Computed values

formula & symmetry & case & functional & remark & result \\
\hline
Zn$_3$MgSe$_4$ & P$\bar{4}$3m & P atom occupying a Zn lattice site (PZn), an ordered alloy, with the pure elements as reservoirs & HSE06 & not checked against measurements & defect formation energy E^f for a mid-gap Fermi level 3.74 eV; thermodynamically stable charge state at E$_F$ = E$_{VBM}$ + E$_g$/2 1 e; formation energy at the VBM for charge state +3 1.39 eV; formation energy at the VBM for charge state +2 1.86 eV; formation energy at the VBM for charge state +1 2.42 eV; formation energy at the VBM for charge state 0 4.07 eV \\
model 2 of an amorphous SiO$_2$ film on amorphous InGaZnO$_4$ & - & added F atom (bonded to 2 In at 2.10 to 2.24 Å with an angle of 111°; 0.9 Å into the amorphous InGaZnO4 from the interface) at an O vacancy with added 2 F (charge 0; at the interface) in a stack & r²SCAN ΔSCF on HSE06 geometries & atoms' shifts narrowly missed their lab check; one small model of the interface & XPS binding energy of F 1s from the valence-band edge of amorphous InGaZnO$_4$, with single-line calibration to experiment 682.74 eV \\
alpha-quartz silica & P3$_2$21 & As–S complex (AsSi–SO), in its lowest form at each charge & HSE06 & not checked against measurements & change in defect formation energy at -1.5% volumetric strain under hydrostatic deformation, charge state +1, Fermi level at the VBM 43 meV; change in defect formation energy at +1.5% volumetric strain under hydrostatic deformation, charge state +1, Fermi level at the VBM -34 meV; formation energy at -2% (001) biaxial strain relative to the unstrained crystal, charge state +1, Fermi level at the valence band maximum 105 meV; formation energy at +2% (001) biaxial strain relative to the unstrained crystal, charge state +1, Fermi level at the valence band maximum -68 meV; formation energy at -1% strain under [100] uniaxial stress relative to the unstrained crystal, charge state +1, energetically most favourable orientation, Fermi level at the valence band maximum 0 meV; formation energy at +1% strain under [100] uniaxial stress relative to the unstrained crystal, charge state +1, energetically most favourable orientation, Fermi level at the valence band maximum -35 meV \\
dissociation of adsorbed SiH$_3$SiH into adsorbed SiH$_3$ and SiH on Ni/Si-terminated NiSi(010) (lattice parameters b < a < c) & - & - & r²SCAN+rVV10//rev-vdW-DF2 & the same calculation in rev-vdW-DF2 missed its lab check; the saddle has no imaginary mode on a rigid slab; the saddle is mainly another motion than the bond's breaking & E$_a$ from the adsorbed reactant 0.58 eV \\
Cu2O & Pn-3m & interstitial Pd & r2SCAN & - & net atomic charge of Pd from Bader analysis, defect charge state 0 -0.20 e; net atomic charge of Pd from Bader analysis, defect charge state -1 -0.35 e \\
oxygen vacancy (V_O) in the vicinity of the Al$_2$SiO$_5$/GaN(0001) interface & - & 2.5 Å into the amorphous Al2SiO5 from interface 2, the N face, (000-1), of GaN against Al2SiO5, at a site bonded to 1 Al + 1 Si & HSE06 & one site in one model; a metastable level; a nearby site is lower; a lower state of another sort isn't counted; not converged with the cell's size; a lower structure may be missing; this method missed its lab check; includes rebonding & vertical charge transition level above the GaN VBM (charge +1 → +2) 0.24 eV; reorganization energy in the final charge state, q = +1 → +2 2.16 eV; mass-weighted distortion ΔQ (+2/+1) 4.1 amu^½ Å \\
surface reaction CH$_3$CH$_2$OH(ads) → CH$_3$CHOH(ads) + H(ads) on Cp-covered Ru(0001) (1.9 Cp nm⁻²) & - & 1.59 nm² cell & rev-vdW-DF2 & this method missed its lab check on clean surfaces' barriers; any barrier to entering the layer is left out & transition-state energy relative to the gas-phase reactant 0.03 eV \\
the reaction PH* → H* + P* on Rh(100) & - & - & harmonic transition-state theory on rev-vdW-DF2 & this method missed its lab check on barriers; the saddle is mainly another motion than the bond's breaking & log10 k$_f$(200 °C) in s⁻¹ 7.4; log10 k$_f$(300 °C) in s⁻¹ 8.4; log10 k$_f$(400 °C) in s⁻¹ 9.1; log10 of the site-normalized backward rate constant in s⁻¹ at unit coverages, 300 °C 4.2 \\
gaseous BH2(CF3) & - & name: (trifluoromethyl)borane & binary-encounter-Bethe (BEB) theory on G0W0 levels//ωB97X-D3(BJ) & this method missed its lab check & peak value of the total electron ionisation cross-section Q$_{ion}$ 7.40 Å² \\
anatase (titanium dioxide) & - & Cr atom occupying a Ti lattice site (CrTi), charge +1, spin 1/2, about Cs symmetry, nucleus: O with 1 Cr at 1.63 Å and 2 Ti at 2.24 to 2.35 Å, 1.63 Å from the atom with the most spin & PBEsol on HSE06 geometries & - & isotropic part of the ¹⁷O hyperfine tensor 4.71 MHz; electron–nuclear dipolar coupling constant T for ¹⁷O (A∥ = A$_{iso}$ + 2T) 5.01 MHz; e²qQ/h for ¹⁷O 1.75 MHz; spin-up minus spin-down electron count in the atom's Voronoi cell -0.089 electrons \\
surface reaction SiH$_3$Cl* → SiH$_2$Cl* + H* on silicon-terminated NbSi$_2$(10$\bar{1}$2) precovered with 7.8 CH$_3$/nm² & - & 1.53 nm² cell & harmonic transition-state theory on r²SCAN+rVV10//rev-vdW-DF2 & the same calculation in rev-vdW-DF2 missed its lab check on clean surfaces' barriers; the surface itself rearranges; the layer rearranges into a higher form than its reference, and a lower one may exist; may include a further rebuilding of the surface & log10 k$_f$(200 °C) in s⁻¹ 12.8; log10 k$_f$(300 °C) in s⁻¹ 12.9; log10 k$_f$(400 °C) in s⁻¹ 13.0; log10 of the site-normalized backward rate constant in s⁻¹ at unit coverages, 300 °C 8.7 \\
amorphous Ga-Zn oxide (Ga:Zn = 1:2) & - & O atom (bonded to 1 Ga and 2 Zn; to 1 Ga and 3 Zn without the defect; 3.20 Å from the defect) at interstitial H (charge +1; as a hydroxyl; nearest metals Ga at 2.4 Å, Zn at 2.5 Å, Zn at 2.5 Å, Zn at 2.7 Å and Zn at 2.7 Å) & r2SCAN & such values missed their lab check; a learned potential made the glass; includes a lasting rearrangement of the glass & ¹⁷O quadrupolar coupling constant C_Q 3.68 MHz; EFG tensor asymmetry 0.81 \\
I* on Co/Si-terminated CoSi(100) with 3.4 CO* per nm² & - & 1.17 nm² cell & r²SCAN+rVV10//rev-vdW-DF2 & the same calculation in rev-vdW-DF2 missed its lab check on clean surfaces; the slab's lower magnetic state isn't used & adsorption energy ΔE$_{ads}$ (exothermic negative) -2.85 eV; ΔΔE_ads vs. clean surface (positive = weaker binding) -0.06 eV \\
reaction Al(C2H5)2(EtCp)* → Al(C2H5)2* + (EtCp)* on Al-terminated Ni2Al3(10-11) & - & - & harmonic transition-state theory on rev-vdW-DF2 & this method missed its lab check on barriers; an adsorbate's ring lies on the surface, and has nearly left its metal & log10 k$_f$(200 °C) in s⁻¹ 12.8; log10 k$_f$(300 °C) in s⁻¹ 12.8; log10 k$_f$(400 °C) in s⁻¹ 12.8 \\
the intermediate in the aqueous cleavage of the Si-O bond of SiH(CH3)2-OSiH3 (a cluster model of a silylated oxide or low-k film) by acid hydrolysis with H3O⁺ & - & 3 further explicit waters, etchant at 1 mol/L, associative path; at this point: adduct & B3LYP-D4/C-PCM & - & r(Si–O_leaving) 2.012 Å \\
TaN (tantalum nitride) & P$\bar{6}$2m & vacancy-mediated Ag diffusion, on Ta's site, paired with a vacancy of Ta & PBEsol on r²SCAN geometries & not checked against measurements; may not be converged with the cell's size & E$_b$(solute–vacancy), with E$_b$ > 0 for attraction 0.25 eV \\
Sb/1T-SnS$_2$ monolayer (single adatom) & - & - & rev-vdW-DF2 & not checked against measurements & adatom binding energy relative to the free atom (negative = bound) -1.519 eV \\
bare MgO(100) & - & one impact of a neutral 15 eV Ar atom, incident along the normal, aimed at a point 0.1 Å from the highest Mg atom, on a line that passes 0.10 Å from Mg at the top and 0.09 Å from O 2.1 Å below the top, slab at 0 K, at the moment of the greatest force on the projectile & r²SCAN molecular dynamics & one trajectory, not a mean & force experienced by the projectile 27.1 eV/Å; instantaneous distance of the projectile from the nearest magnesium atom 1.63 Å; projectile depth below the topmost host atom (negative if above) -1.37 Å \\
ScN (scandium nitride) & Fm$\bar{3}$m & cleavage on the (110) plane, cut between atomic planes 1.59 Å apart, with Sc and N outermost on both sides & r2SCAN & on a k-mesh that may miss the band edges & calculated energy gap E$_g$ with the separation across the cleavage plane rigidly increased by 0.15 Å 0.32 eV; calculated energy gap E$_g$ with the separation across the cleavage plane rigidly increased by 0.3 Å 0.33 eV; calculated energy gap E$_g$ with the separation across the cleavage plane rigidly increased by 0.45 Å 0.32 eV; calculated energy gap E$_g$ with the separation across the cleavage plane rigidly increased by 0.6 Å 0.31 eV; calculated energy gap E$_g$ with the separation across the cleavage plane rigidly increased by 0.8 Å 0.30 eV; calculated energy gap E$_g$ with the separation across the cleavage plane rigidly increased by 1.05 Å 0.23 eV \\
cubic zinc sulfide & - & Ge atom occupying a S lattice site (GeS) & r2SCAN & the spin is unsure & unpaired-spin count for q = +4 0.0; unpaired-spin count for q = +2 0.0; unpaired-spin count for q = 0 2; unpaired-spin count for q = -1 1; unpaired-spin count for q = -2 0.0 \\
interstitial O atom in the vicinity of the a-HfO$_2$/a-In$_2$O$_3$ interface & - & 5.0 Å into the amorphous In2O3 from interface 2, bonded to 2 In + 1 O at charge +2, bonded to 3 In at charge -2 & r2SCAN & one site in one model; one charge is only metastable; the glass itself may hold the carrier; includes a wider rearrangement of the stack; the defect moves or rebonds away from this site; not converged with the cell's size; the same calculation in HSE06 missed its lab check & 0/-1 CTL referenced to the VBM of amorphous In$_2$O$_3$ 1.40 eV; 0/-2 CTL referenced to the VBM of amorphous In$_2$O$_3$ 1.17 eV \\
reaction Mo(cyclo[CCHCHCHCHCH])* → Mo* + cyclo[CCHCHCHCHCH]* on Mo(321) precovered with 7.2 C per nm² & - & 1.11 nm² cell & harmonic transition-state theory on RPBE//rev-vdW-DF2 & the surface itself rearranges; the layer rearranges into a higher form than its reference, and a lower one may exist; the barrier may be far too high, as the path may not begin at the reactant's lowest pose & log10 k$_f$(200 °C) in s⁻¹ -1.5; log10 k$_f$(300 °C) in s⁻¹ 1.2; log10 k$_f$(400 °C) in s⁻¹ 3.1 \\
Hf$_{0.5}$Zr$_{0.5}$O$_2$ with the monoclinic P21/c structure, Sr acceptors on 3.12% of the cation sublattice, O-site vacancies (1.56%) providing charge compensation & - & clamped to the polar phase's (111) plane at 0% biaxial strain, in its own lowest orientation, one quasi-random Zr16Hf15SrO63 cell & r2SCAN & not checked against measurements; the monoclinic phase is strongly distorted & film energy relative to the polar orthorhombic phase (Pca2_1) film 32.9 meV per formula unit \\
F-43m CdTe containing 9.0×10²⁰ cm⁻³ of As_Te defects (6.25% of Te sites) & - & periodic array of neutral dopants, at the undoped r2SCAN+rVV10 lattice, no spin-orbit coupling & TASK on r²SCAN geometries & not checked against measurements & energy shift of the top of the valence band on doping, with the cores of the host atoms lined up 0.132 eV; VBM spectral weight 93 %; projection of the VBM state onto As 8.9 %; shift of the conduction band minimum on doping, referenced to the host atomic cores 0.026 eV; CBM spectral weight 100 %; As contribution to the conduction band minimum 2.9 % \\